* Ti3NbGe5Si3 (space group P2), Zn substituting for Ge (next to 4 Ge, 1 Nb, 5 Si and 4 Ti), 1 in 15: r2SCAN+SOC electronic DOS in a window of about ±0.4 eV centered on the Fermi energy 0.336 states/eV per atom
* monoclinic HgPtCl6 (space group C2/m), atomically thin sheet, layer count 3: rVV10 valence band maximum below the vacuum level 6.86 eV
* Ti2V2Si3 (space group C2/m): MACE-MPA-0 (machine-learned potential) G_VRH 69.68 GPa, Hill Young's modulus EH 181.3 GPa, highest phonon frequency at q = 0 for the cell used in the calculation 356.5 cm⁻¹, Poisson's ratio νH in the Hill approximation 0.301, polycrystalline longitudinal sound velocity 7.120 km s⁻¹, transverse sound velocity vt of the polycrystalline aggregate 3.800 km s⁻¹
* TiSiC2 (space group P-4m2), (100) surface, 7.9 Å film: MS-PBEl valence band maximum below the vacuum level 4.24 eV
* rhombohedral MnGa4 (space group R-3m), hafnium at the manganese position, site fraction 1/6: HSE06 (remark: doubtful: it includes the strain energy of another functional's geometry) ΔE_sub 0.58 eV
* hexagonal LaAuSi (space group P6_3mc), neutral antisite gold on the silicon sublattice, 24-atom supercell: GGA-PBEsol mean outward relaxation of the nearest neighbours around the defect 0.210 angstrom, maximum host-atom displacement Δr_max 0.211 angstrom
* rhombohedral MgScPd4Sn2(11-20) (space group R-3m), 4.6-Å-thick slab: r2SCAN+SOC electronic DOS in a window of about ±0.2 eV centered on the Fermi energy 0.534 states/eV per atom
* cubic LaYAuZn (space group F-43m): GGA-PBEsol electronic DOS in a window of about ±0.4 eV centered on the Fermi energy 0.941 states/eV per atom
* orthorhombic VNbO4(010) (space group Pbcn), 11.5-Å-thick slab: r²SCAN average nearest-neighbor distance ⟨dNN⟩ 1.892 angstrom, z_max − z_min of the slab's atomic positions 10.39 angstrom, shortest interatomic distance 1.849 angstrom
* Y3Cu2Au (space group P4/mmm): GGA-PBEsol (remark: doubtful) G_VRH 35.44 GPa, Poisson's ratio νH in the Hill approximation 0.314, polycrystalline longitudinal sound velocity 4.089 km s⁻¹, transverse sound velocity vt of the polycrystalline aggregate 2.128 km s⁻¹, Debye temperature from elastic wave velocities 257.4 K
* Zr4AsN2S (space group P-6m2), (11-20) surface, 5.1 Å film: HSE06 electronic DOS in a window of about ±0.2 eV centered on the Fermi energy 0.242 states/eV per atom
* trigonal Sc2ZrN3 (space group P-3m1), molybdenum at the zirconium position, site fraction 1/4: HSE06 electronic DOS in a window of about ±0.4 eV centered on the Fermi energy 0.157 states/eV per atom